DFT results

Calculations on cubic CdLi₂F₆ in Fm-3m, No. 225 with WC yield an energy of formation of -1.59 eV/atom.
Calculations on monoclinic Na₄H₄TeSSe₂ in Cm, No. 8 with PET-OMat-S+D3(BJ) (machine-learned potential) yield a shear modulus (Hill average) of 7.97 GPa, a Young's modulus (Hill average) of 21.20 GPa, a Poisson's ratio (Hill average) of 0.330, a longitudinal speed of sound in a polycrystal of 3.232 km/s, a transverse speed of sound in a polycrystal of 1.627 km/s and an elastic Debye temperature of 203.5 K.
With MS1, we obtain for cubic AgNaK₂F₆ in Fm-3m, No. 225 a volume of 15.7 Å³/atom.
Calculations on CoPtNiAl3 in P4mm with DFT-PBEsol yield an elastic constant C33 of 225.2 GPa, an elastic constant C44 of 113.9 GPa, a Poisson's ratio (Hill average) of 0.327, a longitudinal speed of sound in a polycrystal of 5.745 km/s, a transverse speed of sound in a polycrystal of 2.915 km/s and an elastic Debye temperature of 419.9 K.
Calculations on tetragonal BiPb₂Sr in P4/mmm, No. 123 ((110)-plane biaxial strain: +1.6%, cell clamped out of plane) with LDA (VWN) (remark: doubtful) yield a density of states within about 0.2 eV of the Fermi level of 0.572 states/eV per atom.
Calculations on tetragonal MgGaZn₂Li in I-4m2, No. 119 with PET-MAD-S 1.6 (machine-learned potential) (remark: without LO-TO splitting) yield a top optical phonon of 283 cm-1.
With TM, we obtain for orthorhombic ZrMoHfCN₂ in Cmcm, No. 63 a calculated band gap of 0.00 eV.
Calculations on HHgOF in Pnma with AM05 yield a calculated band gap of 0.60 eV.
Calculations on rhombohedral CsGeF₃ in R3c, No. 161 with DFT-PBEsol (remark: without LO-TO splitting) yield a top optical phonon of 530 cm-1.
With rev-vdW-DF2, we obtain for ScZrIr2 in Cmmm a density of states within about 0.2 eV of the Fermi level of 0.547 states/eV per atom and a mean Fermi velocity of 5.266 10⁵ m/s.
Calculations on monoclinic AuRb₃CsI₂Cl in Pm, No. 6 with DFT-r2SCAN yield a volume of 46.4 Å³/atom.
With DFT-r2SCAN, we obtain for monoclinic LuHg₂AgSe₂S₂ in Cm, No. 8 a density of 6.879 g/cm³, a mean distance to the nearest neighbour of 2.543 Å, a lattice constant a of 15.20 Å, a lattice constant b of 4.375 Å, a lattice constant c of 7.222 Å and a β of the conventional cell of 114.4 °.
Calculations on TaZn2 in I4/mmm with DFT-PBEsol (remark: without LO-TO splitting) yield a top optical phonon of 212 cm-1.
Calculations on cubic InNaRbKF₆ in F-43m, No. 216 with PBEsol+D3(BJ)-ATM yield a lowest optical phonon at the zone centre (negative if imaginary) of -68.49 cm⁻¹.
With DFT-HSE06, we obtain for trigonal AgAlS₂ (silver thioaluminate) in P3m1, No. 156 a calculated band gap of 2.87 eV. Measurements on AgAlS2 (chalcopyrite, I-42d) find a band gap of 3.13 eV.
With DFT-PBEsol, we obtain for hexagonal BeNaP in P-6m2, No. 187 a static permittivity of 11.2.